When the reaction Al(CH3CH(CH2)CH3)2(CH3)* → Al(CH3CH(CH2)CH3)(CH3)* + CH3CH(CH2)CH3* on Al-terminated D023-ZrAl3(110) is calculated with harmonic transition-state theory on RPBE//rev-vdW-DF2 (remark: no saddle, as the path falls straight to the products), the log10(k_1/s⁻¹), forward step, T = 200 °C is 11.6, the log10(k_1/s⁻¹), forward step, T = 300 °C is 11.8, the log10(k_1/s⁻¹), forward step, T = 400 °C is 12.0, the common logarithm of the rate constant of the back reaction in s⁻¹ per site, at 300 °C and unit coverages is 7.7 and the log10 of the reaction probability per gas-surface collision at 300 °C is -8.6. We ran harmonic transition-state theory on RPBE//rev-vdW-DF2 on the reaction Ru(C6H6)(chd)* → Ru(cyclo[CH2CHCHCHCHCH])(C6H6)* + H* on Ru(10-15) (chd: 1,3-cyclohexadiene) (remark: an adsorbate's ring lies on the surface, and has nearly left its metal; DFT didn't follow the whole path) and found that its log10(k_1/s⁻¹), forward step, T = 200 °C is 6.7, its log10(k_1/s⁻¹), forward step, T = 300 °C is 7.7, its log10(k_1/s⁻¹), forward step, T = 400 °C is 8.4 and its common logarithm of the rate constant of the back reaction in s⁻¹ per site, at 300 °C and unit coverages is -10.6. We ran harmonic transition-state theory on rev-vdW-DF2 on the reaction cyclo[C(CHC)CCHCHCH]* → cyclo[CCCHCHCH]* + CHC* on Al-terminated Ni2Al3(10-11) (remark: this method missed its lab check on barriers) and found that its log10(k_1/s⁻¹), forward step, T = 200 °C is -3.8, its log10(k_1/s⁻¹), forward step, T = 300 °C is -0.9, its log10(k_1/s⁻¹), forward step, T = 400 °C is 1.2 and its common logarithm of the rate constant of the back reaction in s⁻¹ per site, at 300 °C and unit coverages is -0.3. When the reaction Hf(N(CH3)2)(NH2)(Cp)* → Hf(HN(CH3)2)Cp(NH)* on Hf/N-terminated HfN(100) is calculated with harmonic transition-state theory on rev-vdW-DF2 (remark: this method missed its lab check on barriers), the log10(k_1/s⁻¹), forward step, T = 200 °C is -7.3, the log10(k_1/s⁻¹), forward step, T = 300 °C is -3.7, the log10(k_1/s⁻¹), forward step, T = 400 °C is -1.1 and the log10 k_r (s⁻¹) for the reverse reaction at 300 °C is 7.7. When dissociation of adsorbed SiHCl3 into SiHCl2* and Cl* on the Co/Si-terminated (100) surface of CoSi at a Cl precoverage of 8.5 nm⁻² (1.17 nm² cell) is calculated with harmonic transition-state theory on rev-vdW-DF2 (remark: this method missed its lab check on clean surfaces' barriers; the surface itself rearranges; the saddle has no imaginary mode on a rigid slab; the layer rearranges into a higher form than its reference, and a lower one may exist), the log10(k_1/s⁻¹), forward step, T = 200 °C is -16.4, the log10(k_1/s⁻¹), forward step, T = 300 °C is -11.6 and the log10(k_1/s⁻¹), forward step, T = 400 °C is -8.3. We ran harmonic transition-state theory on optB88-vdW//rev-vdW-DF2 on the surface step CCCHCHO* + O* → CCCHCO* + OH* on the (100) face of iridium (remark: the same calculation in rev-vdW-DF2 missed its lab check on barriers) and found that its log10 of the forward rate constant in s⁻¹ at 200 °C, per site at unit coverages is -0.7, its log10 of the forward rate constant in s⁻¹ at 300 °C, per site at unit coverages is 1.7, its log10 of the forward rate constant in s⁻¹ at 400 °C, per site at unit coverages is 3.4 and its common logarithm of the rate constant of the back reaction in s⁻¹ per site, at 300 °C and unit coverages is -1.3. We ran harmonic transition-state theory on r²SCAN+rVV10//rev-vdW-DF2 on the surface step BH2OC(CH3)(CHC(CH3)(O))* → BHOC(CH3)(CHC(CH3)(O))* + H* on the Mo(321) surface (remark: the same calculation in rev-vdW-DF2 missed its lab check on barriers; a lower, chelated state may have been missed) and found that its log10(k_1/s⁻¹), forward step, T = 200 °C is 11.4, its log10(k_1/s⁻¹), forward step, T = 300 °C is 11.7 and its log10(k_1/s⁻¹), forward step, T = 400 °C is 12.0. When the reaction NHNH* → NHN* + H* on Rh(100) is calculated with harmonic transition-state theory on r²SCAN+rVV10//rev-vdW-DF2 (remark: the same calculation in rev-vdW-DF2 missed its lab check on barriers), the log10(k_1/s⁻¹), forward step, T = 200 °C is 2.5, the log10(k_1/s⁻¹), forward step, T = 300 °C is 4.5, the log10(k_1/s⁻¹), forward step, T = 400 °C is 5.8, the common logarithm of the rate constant of the back reaction in s⁻¹ per site, at 300 °C and unit coverages is 3.2 and the log10 of the reaction probability per gas-surface collision at 300 °C is 0.0. We ran harmonic transition-state theory on RPBE//rev-vdW-DF2 on the reaction Ni(dmap)2* → Ni(CH3N(CH3)CH2C(CH3)O)(dmap)* + H* on Al/Ni-terminated NiAl(110) precovered with 1.8 CH3CH(CH2)CH3 per nm² (1.64 nm² cell, dmap: 1-dimethylamino-2-propoxide) (remark: the barrier may be far too high, as the path may not begin at the reactant's lowest pose; may be too fast, as any rise to the separated fragments isn't counted) and found that its log10(k_1/s⁻¹), forward step, T = 200 °C is -4.4, its log10(k_1/s⁻¹), forward step, T = 300 °C is -1.3 and its log10(k_1/s⁻¹), forward step, T = 400 °C is 0.8. When the reaction Al(CH3CH(CH2)CH3)Cl* → Al(CH3CH(CH2)CH3)* + Cl* on Al/Cu-terminated θ-CuAl2(101) is calculated with harmonic transition-state theory on RPBE//rev-vdW-DF2, the log10(k_1/s⁻¹), forward step, T = 200 °C is 9.1, the log10(k_1/s⁻¹), forward step, T = 300 °C is 9.8, the log10(k_1/s⁻¹), forward step, T = 400 °C is 10.2 and the common logarithm of the rate constant of the back reaction in s⁻¹ per site, at 300 °C and unit coverages is 8.8. We ran harmonic transition-state theory on r²SCAN+rVV10//rev-vdW-DF2 on the reaction RuH2(PF3)4* → RuH(PF3)4* + H* on Al-terminated RuAl(100) precovered with 4.3 C2H5 per nm² (1.61 nm² cell) (remark: the same calculation in rev-vdW-DF2 missed its lab check on clean surfaces' barriers; an adsorbed state may be short-lived; only a state on top of the layer, and a chemisorbed one may have been missed; the program warned about an electronic state; may be too fast, as any rise to the separated fragments isn't counted) and found that its log10(k_1/s⁻¹), forward step, T = 200 °C is 0.5, its log10(k_1/s⁻¹), forward step, T = 300 °C is 2.6 and its log10(k_1/s⁻¹), forward step, T = 400 °C is 4.1. We ran harmonic transition-state theory on RPBE//rev-vdW-DF2 on the dissociation CoO(Me-amd)* → CoO* + Me-amd* on the Co(0001) surface (Me-amd: N,N'-dimethylacetamidinate) (remark: the saddle has no imaginary mode on a rigid slab) and found that its log10(k_1/s⁻¹), forward step, T = 200 °C is 2.0, its log10(k_1/s⁻¹), forward step, T = 300 °C is 3.8, its log10(k_1/s⁻¹), forward step, T = 400 °C is 5.1 and its common logarithm of the rate constant of the back reaction in s⁻¹ per site, at 300 °C and unit coverages is 6.0. When the reaction SiHCl3* → SiHCl2* + Cl* on Ni/Si-terminated NiSi(111) precovered with 1.3 iPr-amd per nm² (1.54 nm² cell, iPr-amd: N,N'-diisopropylacetamidinate) is calculated with harmonic transition-state theory on rev-vdW-DF2 (remark: this method missed its lab check on clean surfaces' barriers; a lower path, on which other bonds change too, may exist), the log10(k_1/s⁻¹), forward step, T = 200 °C is 1.2, the log10(k_1/s⁻¹), forward step, T = 300 °C is 3.2, the log10(k_1/s⁻¹), forward step, T = 400 °C is 4.6, the common logarithm of the rate constant of the back reaction in s⁻¹ per site, at 300 °C and unit coverages is -7.6 and the log10 of the reactive uptake coefficient at 300 °C, excluding site blocking by the layer is -9.0. We ran harmonic transition-state theory on RPBE//rev-vdW-DF2 on the reaction cyclo[CCCCHCHCH]* → CCHCHCHCC* on Si/Ti-terminated C54-TiSi2(131) (axes a < b < c) and found that its log10(k_1/s⁻¹), forward step, T = 200 °C is -1.7, its log10(k_1/s⁻¹), forward step, T = 300 °C is 0.8, its log10(k_1/s⁻¹), forward step, T = 400 °C is 2.6 and its log10 k_r (s⁻¹) for the reverse reaction at 300 °C is 2.0. We ran harmonic transition-state theory on RPBE//rev-vdW-DF2 on dissociation of adsorbed cyclo[CH2CH2CH2CH2CH2CH2CH2CH] into cyclo[CH2CH2CH2CH2CH2CH2CHCH]* and H* on Pt(111) and found that its log10(k_1/s⁻¹), forward step, T = 200 °C is 7.7, its log10(k_1/s⁻¹), forward step, T = 300 °C is 8.7, its log10(k_1/s⁻¹), forward step, T = 400 °C is 9.4 and its common logarithm of the rate constant of the back reaction in s⁻¹ per site, at 300 °C and unit coverages is 5.1. We ran harmonic transition-state theory on r²SCAN+rVV10//rev-vdW-DF2 on MoOCl4* + Si* → MoOCl3* + SiCl* at the Si-terminated (112) facet of tetragonal MoSi2 with 16.9 Si per nm² already preadsorbed (1.24 nm² cell) (remark: the same calculation in rev-vdW-DF2 missed its lab check on clean surfaces' barriers; the surface itself rearranges; the layer rearranges into a lower form than its reference; the layer has a lower arrangement that the search missed; the barrier may be too high, as the path starts above the reactants' lowest state; the barrier may be too low, as DFT didn't follow the whole path; DFT didn't follow the whole path; may be too fast, as any rise to the separated fragments isn't counted) and found that its log10 of the forward rate constant in s⁻¹ at 200 °C, per site at unit coverages is -2.4, its log10 of the forward rate constant in s⁻¹ at 300 °C, per site at unit coverages is 0.5 and its log10 of the forward rate constant in s⁻¹ at 400 °C, per site at unit coverages is 2.5.